DFT results

According to r²SCAN+rVV10, Bi3La8SbTe4 (space group No. 166) has a C11 of 97.1 GPa, a C12 of 29.8 GPa, a C13 of 45.3 GPa, a C33 of 78.4 GPa, a C44 of 49.2 GPa and a C14 of -22.5 GPa.
According to DFT-r2SCAN, Ta2Hf2C3 (space group No. 12) has a C44 of 167 GPa, a C55 of 138 GPa, a C66 of 185 GPa, a C15 of 47.3 GPa, a C25 of -11.9 GPa and a C35 of 27.7 GPa.
At the DFT-r2SCAN level, InIrMg3 (space group No. 11) shows a C46 of 4.3 GPa.
According to r²SCAN+rVV10, ordered CdTe0.75Se0.25 (space group No. 215) has a C11 of 55.8 GPa, a C12 of 39.8 GPa and a C44 of 19.5 GPa.
According to r²SCAN+U, InMoF6 (space group Fm-3m) has a C11 of 257 GPa, a C12 of 21.4 GPa and a C44 of 12.0 GPa.
According to DFT-r2SCAN, IrRhLa (space group No. 74) has a C11 of 257 GPa, a C12 of 114 GPa, a C13 of 145 GPa, a C22 of 239 GPa, a C23 of 133 GPa and a C33 of 217 GPa.
At the DFT-r2SCAN level, ZnAu5 (space group No. 65) shows a C44 of 20.2 GPa, a C55 of 28.7 GPa and a C66 of 31.4 GPa.
At the DFT-r2SCAN level, Na2Yb2B2TeO10 (space group P21/c) shows a C44 of 46.3 GPa, a C55 of 46.6 GPa, a C66 of 50.5 GPa, a C15 of -3.3 GPa, a C25 of 9.0 GPa and a C35 of -32.9 GPa.
At the DFT-r2SCAN level, GaNi6Sb (space group No. 123) shows a C11 of 281 GPa, a C12 of 158 GPa, a C13 of 153 GPa, a C33 of 274 GPa, a C44 of 112 GPa and a C66 of 108 GPa.
According to r²SCAN+U, Cr3SbP4O16 (space group No. 6) has a C46 of -13.0 GPa.
At the r²SCAN+rVV10 level, BiSbTe3 (space group No. 11) shows a C11 of 37.1 GPa, a C12 of 15.5 GPa, a C13 of 18.6 GPa, a C22 of 58.7 GPa, a C23 of 18.5 GPa and a C33 of 43.3 GPa.
At the DFT-r2SCAN level, ZnCuHf (space group No. 187) shows a C11 of 238 GPa, a C12 of 83.1 GPa, a C13 of 102 GPa, a C33 of 128 GPa and a C44 of 44.3 GPa.